First-principles data

1. monoclinic KAuBr<sub>4</sub> (P2<sub>1</sub>/c, no. 14): r2SCAN meta-GGA mass per unit volume 4.66 g/cm³, energy above the convex hull of competing phases -33 meV per atom, E<sub>coh</sub> 2.46 eV/atom
2. C36 TiCr<sub>2</sub>: r2SCAN meta-GGA mass per unit volume 6.35 g/cm³, energy above the convex hull of competing phases 91 meV per atom, E<sub>coh</sub> 3.80 eV/atom, DOS(E<sub>F</sub>) 0.52 per eV per atom
3. hexagonal Pt<sub>2</sub>ZrAl (P6<sub>3</sub>/mmc, no. 194): r2SCAN meta-GGA mass per unit volume 12.30 g/cm³, E<sub>coh</sub> 6.40 eV/atom, DOS(E<sub>F</sub>) 0.57 per eV per atom
4. CsNbTe3 (C2221), no spin: r²SCAN+rVV10 mass per unit volume 5.70 g/cm³, E<sub>coh</sub> 3.81 eV/atom, DOS(E<sub>F</sub>) 0.24 per eV per atom
5. tetragonal EuGdAlO<sub>4</sub> (I4mm, no. 107): DFT (PBE) mass per unit volume 7.80 g/cm³, energy above the convex hull of competing phases 14 meV per atom, E<sub>coh</sub> 6.20 eV/atom
6. tetragonal BaLaTe<sub>4</sub> (P4/nbm, no. 125): DFT (PBE) mass per unit volume 6.00 g/cm³, energy above the convex hull of competing phases 122 meV per atom, E<sub>coh</sub> 3.83 eV/atom, DOS(E<sub>F</sub>) 0.89 per eV per atom
7. CrTiF5 (C2/c): r²SCAN+U mass per unit volume 3.34 g/cm³, energy above the convex hull of competing phases 15 meV per atom
8. LuPtSi (P-62m): r2SCAN meta-GGA mass per unit volume 12.75 g/cm³, energy above the convex hull of competing phases 87 meV per atom, E<sub>coh</sub> 6.08 eV/atom, DOS(E<sub>F</sub>) 0.36 per eV per atom
9. rhombohedral TbRhPd<sub>3</sub>Cd<sub>3</sub> (R-3m, no. 166): r2SCAN meta-GGA mass per unit volume 10.83 g/cm³, energy above the convex hull of competing phases 18 meV per atom, DOS(E<sub>F</sub>) 0.38 per eV per atom
10. Fe2ON (Cm): r²SCAN+rVV10 mass per unit volume 5.27 g/cm³, E<sub>coh</sub> 5.13 eV/atom
11. Li3Co2Fe2O8 (C2/m): PBE+U mass per unit volume 4.53 g/cm³
12. Fe2NiP (I-4): DFT (PBE) mass per unit volume 7.57 g/cm³, E<sub>coh</sub> 4.91 eV/atom, DOS(E<sub>F</sub>) 0.72 per eV per atom
13. orthorhombic KVMoF<sub>6</sub> (Pmmm, no. 47): r²SCAN+U+rVV10 mass per unit volume 3.57 g/cm³, energy above the convex hull of competing phases 51 meV per atom
14. Ba3B4O8Cl2 (P2/c): r²SCAN+rVV10 mass per unit volume 3.65 g/cm³, energy above the convex hull of competing phases 79 meV per atom, E<sub>coh</sub> 6.26 eV/atom
15. monoclinic CrSbF<sub>8</sub> (C2/m, no. 12): r²SCAN+U mass per unit volume 3.37 g/cm³, energy above the convex hull of competing phases 29 meV per atom
16. pyrite-type osmium(IV) sulfide (Pa-3, no. 205): r2SCAN meta-GGA mass per unit volume 9.42 g/cm³, energy above the convex hull of competing phases -496 meV per atom, E<sub>coh</sub> 5.17 eV/atom; vs experiment: density 9.52 g/cm³ (erlichmanite, from X-ray cell), cohesive energy 5.19 eV per atom
17. tetragonal AcCrAsH (P4/nmm, no. 129): r2SCAN meta-GGA mass per unit volume 7.63 g/cm³, energy above the convex hull of competing phases 5 meV per atom, E<sub>coh</sub> 3.94 eV/atom, DOS(E<sub>F</sub>) 0.06 per eV per atom
18. trigonal BaZnAsH (P3m1, no. 156): DFT (PBE) mass per unit volume 5.52 g/cm³, energy above the convex hull of competing phases -98 meV per atom, E<sub>coh</sub> 2.78 eV/atom
19. LiMgRhCl6 (P2/m): r2SCAN meta-GGA mass per unit volume 2.87 g/cm³, energy above the convex hull of competing phases 10 meV per atom, E<sub>coh</sub> 3.41 eV/atom
20. tetragonal LaVGe (P4/nmm, no. 129): r2SCAN meta-GGA mass per unit volume 6.15 g/cm³, E<sub>coh</sub> 4.72 eV/atom, DOS(E<sub>F</sub>) 0.303 per eV per atom
21. CaNi4Mn3O12 (Im-3): r2SCAN meta-GGA mass per unit volume 5.61 g/cm³, energy above the convex hull of competing phases 144 meV per atom, E<sub>coh</sub> 4.88 eV/atom, DOS(E<sub>F</sub>) 0.14 per eV per atom
22. tetragonal europium orthotantalate (I4<sub>1</sub>/amd): r2SCAN meta-GGA mass per unit volume 7.22 g/cm³, E<sub>coh</sub> 6.69 eV/atom
23. rhombohedral AlGeSe (R-3m, no. 166): r²SCAN+rVV10 mass per unit volume 4.08 g/cm³, energy above the convex hull of competing phases 12 meV per atom, E<sub>coh</sub> 4.08 eV/atom
24. tetragonal TlBAs<sub>2</sub> (I-42d, no. 122): r2SCAN meta-GGA mass per unit volume 7.41 g/cm³, energy above the convex hull of competing phases 230 meV per atom, E<sub>coh</sub> 3.35 eV/atom
25. hexagonal CaPd<sub>5</sub> (P6/mmm, no. 191): DFT (PBE) mass per unit volume 8.60 g/cm³, energy above the convex hull of competing phases 4 meV per atom, E<sub>coh</sub> 3.78 eV/atom, DOS(E<sub>F</sub>) 0.96 per eV per atom
26. TlHgF3 (Pnma): r²SCAN+rVV10 mass per unit volume 9.26 g/cm³, energy above the convex hull of competing phases 36 meV per atom, E<sub>coh</sub> 2.90 eV/atom
27. tetragonal LiNiCrF<sub>6</sub> (P4<sub>2</sub>nm, no. 102): r2SCAN meta-GGA mass per unit volume 4.04 g/cm³, energy above the convex hull of competing phases -15 meV per atom, E<sub>coh</sub> 4.53 eV/atom
28. monoclinic AgBaErS<sub>3</sub> (C2/m, no. 12): r2SCAN meta-GGA mass per unit volume 5.77 g/cm³, energy above the convex hull of competing phases 11 meV per atom
29. orthorhombic BaUO<sub>3</sub> (barium uranate(IV)) (Imma, no. 74): r2SCAN meta-GGA mass per unit volume 8.15 g/cm³, energy above the convex hull of competing phases -37 meV per atom, E<sub>coh</sub> 6.62 eV/atom; vs experiment: BaUO3 (perovskite type): density 8.324 g/cm³ (X-ray cell volume)
30. trigonal BaGeTeO<sub>6</sub> (P312, no. 149): r2SCAN meta-GGA mass per unit volume 5.44 g/cm³, energy above the convex hull of competing phases -55 meV per atom, E<sub>coh</sub> 4.76 eV/atom
31. tetragonal Mg<sub>3</sub>Au<sub>2</sub>In<sub>3</sub>Ga (I4mm, no. 107): DFT (PBE) mass per unit volume 7.53 g/cm³, energy above the convex hull of competing phases 28 meV per atom, E<sub>coh</sub> 2.53 eV/atom, DOS(E<sub>F</sub>) 0.35 per eV per atom
32. rhombohedral CrVO<sub>3</sub> (R3c, no. 161): r²SCAN+U mass per unit volume 5.05 g/cm³, energy above the convex hull of competing phases 7 meV per atom